Compound; System; Theory; Remark; Result
gaseous AlH2(OiPr); name: dihydrido(isopropoxo)aluminium; binary-encounter-Bethe (BEB) theory on G0W0 levels//ωB97X-D3(BJ); not checked against measurements; electron energy at the ionization cross section maximum 72 eV
gaseous GaFI; name: fluoroiodogallium; binary-encounter-Bethe (BEB) theory on G0W0 levels//ωB97X-D3(BJ); not checked against measurements; "total electron impact ionisation cross-section at 70 eV 9.37 Å²; total electron impact ionisation cross-section at 100 eV 9.03 Å²; total electron impact ionisation cross-section at 200 eV 7.27 Å²; total electron impact ionisation cross-section at 500 eV 4.49 Å²; total electron impact ionisation cross-section at 1000 eV 2.82 Å²"
a parallel bilayer of MoSi2N4 midway between AbBcBbA BcCaCcB and AbBcBbA CaAbAaC stacking; at -2% biaxial strain, sites lettered from the bottom, anions in capitals; rev-vdW-DF2; not checked against measurements; "E − E(AbBcBbA BcCaCcB) 9.65 meV per unit cell; interlayer separation measured between the facing planes of atoms 3.068 angstrom"
clean InAs(110); "reaction H2S(g) → SH* + H* (dissociative adsorption; SH goes to the In atom and H to the As atom) at two bonded surface atoms (bare In and bare As), 1.57 nm² cell"; r²SCAN+rVV10; not checked against measurements; "E_ads of the unreacted molecule (negative = bound) -0.79 eV; reaction energy with the separated reactants as the zero of energy, to the product -0.83 eV"
F diffusion along the Σ19 (116)[1-10] symmetric tilt grain boundary in bcc W; -; RPBE; the same calculation in r2SCAN missed its lab check; energy change on segregation from the lowest-energy site in bulk W (negative if energetically favourable) -3.60 eV
NH3* → NH2* + H* on Mo(321) already carrying 3.0 × 10¹⁴ (CH3)3CN/cm²; 1.67 nm² of surface per periodic cell; harmonic transition-state theory on r²SCAN+rVV10//rev-vdW-DF2; "the same calculation in rev-vdW-DF2 missed its lab check on clean surfaces' barriers; the layer has a lower arrangement that the search missed; counts from the reactant's rearranged layer; the top may be too high, as its layer is in a higher form than the reactant's; the search may have missed a lower arrangement of the layer; any barrier to entering the layer is left out"; log10 of the reactive sticking probability at 300 °C, assuming no blocking by the layer 0.0
O2 adsorbed on Al-terminated NiAl(100); -; rev-vdW-DF2; some starts fell apart, so it may be short-lived; "nearest-neighbour O_ads–Al_surf distance 1.79 angstrom; adsorbate O–O bond length 1.48 angstrom"
(Y, W)-codoped t-HfO2 (P42/nmc) with dopants on 6.25% and 3.12% of cation sites, respectively; zero stress, one Hf29Y2WO64 special quasirandom structure (SQS); LDA; "the same calculation in r2SCAN+rVV10 missed its lab check; the tetragonal cell is distorted, and is tetragonal only on average; functionals disagree widely"; "mean static relative permittivity at constant strain 29.2; lowest eigenvalue of the clamped static dielectric tensor 27.2; intermediate principal component of the static permittivity tensor (clamped) 28.5; greatest principal value of the static relative permittivity tensor at zero strain change 31.9"
(101)-oriented alpha-cristobalite SiO2 with 4.9 Q3 Si-OH surface sites per nm²; band of the bend of OH bonded to Ga (one mode per cell) at the reacting site after the step Ga-O-H* + HfCl4 → Ga-O-HfCl3* + HCl (earlier: GaMe3 binds at O-H and loses Me as CH4, then H2O replaces the grafted group's Me with OH, releasing CH4 (twice)), cell covering 1.6 square nanometres; PBEsol; "such values missed their lab check in r2SCAN+rVV10; another conformer than in r2SCAN+rVV10; the product may have lower forms"; vibrational frequency in the harmonic approximation 883 cm-1
amorphous In-Ga-O with In:Ga = 1:2; Ga atom (bonded to 4 O at 1.82 to 1.86 Å), quenched structure 7, no defects; r2SCAN; "such values missed their lab check; a learned potential made the glass"; "⁷¹Ga quadrupole coupling constant (C_Q) 12.4 MHz; EFG asymmetry parameter η 0.87"
near-interface Ge dangling bond with three Ge back-bonds at Al2O3/Ge(001); 0.6 Å into the Ge from interface 2, the lower (001) face of Ge against Al2O3, total charge -1, reaction: Ge-H + H in a bond of the channel → bare Ge + H2; HISS; "one path at one site in one model; the bonds that change differ from those named; the products have a lower arrangement; not checked against measurements"; "reverse barrier 1.26 eV; reaction energy -0.42 eV"
bixbyite yttria; Si atom occupying an Y lattice site, charge +2, C1 but nearly C2 symmetry, local vibrational mode: the 3rd highest of 4; r2SCAN; -; "fractional contribution of the defect's silicon atom to the kinetic energy of the mode 0.41; mode kinetic energy fraction on O at 1.69 Å from the defect Si atom (higher value of 2 such neighbors) 0.27; KE(O)/KE(mode) for O at 1.69 Å from defect Si (lower ratio of 2 such atoms) 0.12; normalized kinetic energy distribution (KED) weight in the mode for a neighboring O atom 1.68 Å away from the defect's Si 0.12; tilt of the defect Si atom's oscillation direction away from ⟨100⟩ 16 degrees"
HfF3-NHHf(OH)3 + H3O⁺ acid hydrolysis reaction (aq, Hf–N cleavage, cluster model of oxidized Hf nitride surface); hydrolysis reaction, 3 additional explicit waters, etchant concentration 1 mol/L; r²SCAN-D4/SMD//B3LYP-D4; "this method missed its lab check; the metal has fewer neighbors than in many solids, so may react far more easily than its film; the metal may hold too few waters; ωB97M-V's barriers on metals are below measured ones; forms with a further bridge, which can be much lower, were left out"; "Gibbs free energy of activation ΔG‡ at 25 °C for the greatest climb from the reactants or any previously reached minimum 70.2 kJ/mol; decadic logarithm of the Eyring–Polanyi rate per bond in s⁻¹ at 25 °C with etchant at 1 mol dm⁻³ 0.5"
α-In2Se3-type monolayer In2SeTe2 (Se-In-Te-In-Te, bottom to top); relative to polar (tetrahedral site at bottom), AbCaB stacking with both metal sites octahedral and the middle anion centred, polar lattice; HSE06 on r²SCAN+rVV10 geometries; not checked against measurements; ΔE_tot w.r.t. the polar polymorph 209.98 meV per 5-atom cell
amorphous 2:3:1 indium-gallium-zinc oxide; "In atom (neighbours O at 2.06, 2.07, 2.09 and 2.09 Å; H at 1.86 Å; nearest metal Ga at 3.21 Å; 1.86 Å from the defect) at interstitial H (charge -1; as H on metal; nearest metals In at 1.9 Å, In at 2.0 Å, Ga at 2.7 Å, In at 3.1 Å and Zn at 3.2 Å)"; HSE06 on r²SCAN geometries; "such values missed their lab check, which had only other elements; a learned potential made the glass; usually not the lowest form at this charge; includes a lasting rearrangement of the glass"; "¹¹⁵In nuclear quadrupole coupling constant (C_Q) 259 MHz; EFG asymmetry parameter η 0.55"
2H-molybdenum disulphide; pair made of a F atom occupying a S lattice site and a P atom occupying a S lattice site, 2H polytype, at the measured lattice, charge 0, atom: P with 3 Mo at 2.41 to 2.44 Å and 1 S at 3.12 Å, part of the defect; HSE06 ΔSCF on r²SCAN geometries; such values missed their lab check, which had only other elements; P 2p core-level binding energy shift relative to substitutional P on the S site in charge state -1 0.46 eV
antiferrodistortive STO; Pt atom occupying a Ti lattice site, charge -1, spin 1/2, about C1 symmetry, nucleus: O with 1 Ti at 1.92 Å, 1 Pt at 2.00 Å and 4 Sr at 2.63 to 2.90 Å, 2.0 Å from the atom with the most spin; HSE06; some of the distortion may be the host's own; "¹⁷O A_iso -13.2 MHz; ¹⁷O dipolar hyperfine coupling T (A∥ = a_iso + 2T) -2.21 MHz; ¹⁷O nuclear quadrupole coupling e²Qq/h -5.87 MHz; EFG asymmetry parameter η 0.04; Voronoi spin population of the atom 0.011 electrons; atomic s spin population ρ_s (PAW sphere) 0.001 electrons"
α-aluminum oxide; Mo interstitial, charge +1, spin 1/2, about Ci symmetry, nucleus: Mo with 6 O at 2.12 to 2.14 Å and 2 Al at 2.26 Å, part of the defect and with the most spin; DD-PBE0 on HSE06 geometries; "transition-metal guests' couplings missed their lab check; the orbital term is left out, and may be large"; "isotropic ⁹⁵Mo hyperfine coupling a 111 MHz; molybdenum-95 axial hyperfine coupling b (A∥ = a + 2b) -22.7 MHz"
atomic Co adsorbed on Co/Si-terminated CoSi(100) precovered with 15.4 Si per nm²; 1.56 nm² cell; r²SCAN+rVV10//rev-vdW-DF2; "the same calculation in rev-vdW-DF2 missed its lab check on clean surfaces; the surface itself rearranges; the energy of spin polarization is rev-vdW-DF2's; the layer is metastable; the slab's lower magnetic state isn't used; the clean surface's cell may differ in width"; coverage-induced change in adsorption energy from the clean surface (positive if weaker) -2.30 eV
AlN(10-10) surface with each top-layer Al capped by one OH and each top-layer N by one H; band of the O-H stretch of weakly hydrogen-bonded OH bonded to Al (3 modes per cell) at the reacting site before the step O-H* + Hf(NMe2)4 → O-Hf(NMe2)3* + HNMe2, cell covering 0.9 square nanometres; r²SCAN+rVV10; -; "ω_harm (intensity-weighted mean) 3751 cm-1; harmonic frequency with H replaced by D 2732 cm-1"
polar Pca2₁ ZrO2 containing La on 6.25% of cation sites together with compensating O-site vacancies on 1.56% of O sites; in-plane cell vectors of the polar phase's (111) plane scaled by 0% biaxial strain, own orientation of lowest energy, one special quasi-random Zr30La2O63 cell; r²SCAN+rVV10; -; "mean q_B(La) 2.14 e; mean q_B(Zr) 2.68 e; mean q_B(O) -1.35 e"
Sn on Si's site near the interface of pseudomorphic Si0.75Ge0.25 on Si(001); Δz = 2.0 Å into Si from interface 1, site with coordination 4 (all Si); HISS; "one site in one model; shallow levels aren't counted"; lowest-energy charge state over the entire Si0.75Ge0.25 bandgap 0.00 e
aqueous conversion of [SnCl2(H2O)] (trigonal pyramidal, singlet) to [SnCl2(H2O)2] (seesaw, singlet); H₂O(l) used to balance the equation; PBE0-D3(BJ)/SMD//B3LYP-D4 with no outer waters; not checked against measurements; ΔG°(25 °C) 3.5 kJ/mol
TaF5* → TaF4* + F* on Cl-precovered, Si-terminated TaSi2(10-12) (7.9 Cl/nm²); 1.53 nm² of surface per periodic cell; RPBE//rev-vdW-DF2; "the surface itself rearranges; the layer rearranges into a lower form than its reference; counts from the reactant's rearranged layer; the top may be too high, as its layer is in a higher form than the reactant's; may include a further rebuilding of the surface; the reactant is unbound in this method, so this means little"; intrinsic activation energy of the surface step, from the adsorbed reactant 2.57 eV
gaseous Cu(nacnac)(SMe2); name: (dimethyl sulfide)(N,N'-dimethyl-2,4-pentanediiminato)copper; ωB97M-V without VV10//ωB97X-D3(BJ); -; permanent dipole moment (PDM) 3.48 D
h-boron nitride; pair made of antisite N on the B sublattice and a B monovacancy, experimental lattice parameters, charge state 0, Cs symmetry; HSE06; -; nitrogen–nitrogen bond distance (shortest in the defect centre) 1.229 angstrom
amorphous Ga-Zn-O with Ga:Zn = 5:1; "O atom (neighbours Ga at 1.84 Å (which has 4 O), Ga at 1.86 Å (3 O), Zn at 2.00 Å (4 O); 2.42 Å from the defect) at an O vacancy holding one H (charge 0; as H on metal; the missing O was bonded to 2 Ga and 1 Zn; nearest metals Ga at 1.8 Å, Zn at 2.0 Å, Ga at 2.2 Å, Ga at 2.6 Å and Ga at 2.8 Å)"; LAK on r²SCAN geometries; "a learned potential made the glass; it may ionize in a larger cell; this form is never the stable one in HSE06"; "s contribution to the local spin moment in the PAW sphere 0.005 electrons; p contribution to the atom's net spin in its projector augmented-wave (PAW) sphere 0.048 electrons"
germanium; pair made of substitutional As and substitutional Bi, ground-state configuration in each charge state; HSE06; the pair may not be bound; "relaxation volume for q = +2, E_F at the VBM 20.6 Å3; relaxation volume for q = +2, E_F at the CBM 36.8 Å3; dΔE_f/dε for (001) in-plane biaxial strain (positive in tension), q = +2, ε_F = 0 at the VBM -121 meV/%; strain sensitivity of the defect formation energy under [110] uniaxial tensile stress, signed minimum over orientations (q = +2, Fermi level at VBM) -61 meV/%; maximum strain derivative of the defect formation energy over orientations, uniaxial tension along [110], charge state +2, Fermi level at the VBM -58 meV/%"
hexagonal wurtzite Al0.67Sc0.33N(0001) slab between the Ti-terminated (111) surfaces of two TiN electrodes shorted together; 8 cation planes thick, ordered alloy with zigzag chains of the rarer cation, rock-salt TiN strained to fit the film, abrupt single-domain model, polarized from bottom to top, with one N vacancy in the layer of cation plane 3 from the bottom, one per 55 Å², neutral cell, planes counted from the interface that the polarization points away from; r²SCAN+rVV10; "not checked against measurements; the electrode is strained by up to 5.6%"; "change in band position relative to the Fermi level in cation plane 1 on introducing the defect -0.12 eV; change in band position relative to the Fermi level in cation plane 2 on introducing the defect -0.34 eV; change in band position relative to the Fermi level in cation plane 3 on introducing the defect -0.75 eV; change in band position relative to the Fermi level in cation plane 4 on introducing the defect -0.50 eV; change in band position relative to the Fermi level in cation plane 5 on introducing the defect -0.39 eV; change in band position relative to the Fermi level in cation plane 6 on introducing the defect -0.28 eV"
gallium arsenide; N interstitial, charge +1, Cs symmetry, atom: the defect's N, with 1 Ga and 2 As as neighbours; r2SCAN; the structure may be metastable in r2SCAN; "highest local vibrational mode (LVM) frequency with only this atom allowed to move 656 cm-1; Einstein wavenumber along the intermediate principal axis (all other atoms fixed) 607 cm-1; single-atom vibrational frequency in the softest direction with all other atoms frozen 213 cm-1"
non-crystalline SiO2 layer over a non-crystalline InGaZnO4 underlayer; "added N atom (bonded to 1 Si at 1.70 Å, 2 Zn at 1.95 to 2.18 Å and 1 In at 2.15 Å; 0.2 Å into the amorphous InGaZnO4 from the interface) at an O vacancy with 2 N in place of 2 O beside it (charge +2; 1.1 Å into the amorphous InGaZnO4 from the interface) in a stack"; HSE06; "one small model of the interface; includes a wider rearrangement of the stack; an unsure alignment"; IAO partial charge on N in the ground state -1.35 e
the aqueous reaction HF + Al(OH)2(OAlCl2(H2O))(H2O) → AlFCl2(H2O) + Al(OH)3(H2O); undissociated molecules at 1 mol/L in pure water, no explicit solvent; r²SCAN-D4/SMD//B3LYP-D4; "checked against only a few measurements; the continuum hydrates HF too weakly"; free energy of reaction ΔG_r (T = 25 °C) -10.2 kJ/mol